Simulation summary

formula  symmetry  case  functional  remark  result
trigonal ordered SnS₀.₇₅Se₀.₅Te₀.₇₅  P3m1, #156  neutral Sn vacancy (site 2 of 4), 36-atom cell, from the pure elements  rVV10  doubtful: a reported test of magnetic order or of stability may not show what is said of it  formation energy 0.48 eV
rhombohedral Fe₆Ga  R3̄m, #166  (0001) face, 17.1 Å film  DFT (r2SCAN)  -  surface energy per unit area 2.88 J/m²
CoHfF6  R-3  neutral O interstitial, 32-atom cell, from the pure elements  DFT (PBEsol)  doubtful  formation energy 0.44 eV
tetragonal CuHg₂GaTe₄  I4̄2m, #121  Ag substitutional on Cu, 1 in 4  DFT (PBEsol)  -  theoretical energy separation between the highest filled and lowest empty states 0.000 eV
orthorhombic ScAgZrS₄  Imma, #74  -  DFT (PBEsol)  -  E_f -1.42 eV/atom
Cd2Sn2Se3Te  P4mm  -  DFT (PBEsol)  -  cell volume per atom 25.4 Å3/atom
CaTi2O4  Cmcm  Bi substituting for Ca, 1 in 6  DFT (LDA)  doubtful: it includes the strain energy of another functional's geometry  ΔE_sub 7.18 eV
tetragonal VPd  P4/mmm, #123  -  DFT (r2SCAN)  -  lowest ω_opt(Γ) (< 0 if imaginary) 165.1 cm^-1